First-principles data

## clean MgO(100), surface Mg atom (bonded to 5 O, and to O of the adsorbate; 0.1 Å above the adsorbate-free surface's top heavy atom) beside intact adsorbed AlMe2(OiPr), coverage = 0.71/nm2
PBEsol ΔSCF on r2SCAN+rVV10 geometries results
remark: its lab check passed, but had no case like this
Mg 2p3/2 CLS relative to the substrate component: 0.38 eV